Simulation summary

| Crystal | Case | Method | Remark | Result |
|---|---|---|---|---|
| Mo(110) with adsorbed BH3 and no other surface species or termination layer | coverage 0.89 per nm², intact | r2SCAN+rVV10 | - | shortest bond from adsorbate B to surface Mo 2.29 Å; shortest bond from adsorbate H to surface Mo 1.95 Å; largest change in B-H bond length on adsorption 0.093 Å |
| BCl3 adsorbed on bare β-Mo2N(001) | coverage 0.69 per nm², intact | rev-vdW-DF2 | the surface is metastable, as it has a lower form; at best metastable, as a reacted form is lower in r2SCAN+rVV10 | shortest bond from adsorbate B to surface Mo 2.25 Å |